First-principles data

C_Ge^{0} in Si4GeC3 in P-43m (32 atoms per supercell) was studied in DFT-PBE, where its density of states within about 0.4 eV of the Fermi energy equals 0.074 states/eV per atom.

A 2D sheet of CrBr3 in R-3 (thickness 1 layer) was studied in HSEsol, where its largest single-site spin moment (m_max) equals 3.105 μB.

In_W in WVS4 in P-6m2 (1/4 substitution) was studied in PBE+D3(BJ), where its energy of substitution equals 5.5 eV.

Within DFT-PBE, Sn3Si5 in P-43m is found to have a heat of formation of 0.1 eV atom⁻¹.